orthorhombic Ni$_{2}$Si (Pnma, orthorhombic), $\mathrm{Br_{i}}$ defect, secondary low-energy Br kick-out site at Si, 10 Ni + 1 Si nearest neighbours, ejected Si relocated to an Ni site, distorted Ni sublattice, 0.19 Å off nearest ideal Si site by RPBE on rescaled r2SCAN geometries (remark: not checked against measurements; the whole cell distorts with the interstitial, so it may depend much on the cell's size; the small cell strains the interstitial, raising its energy) → relative energy above the r2SCAN most stable site (Br next to 9 Ni and 1 Si, host Si/Ni displaced off the lattice sites), without zero-point energy 0.06 eV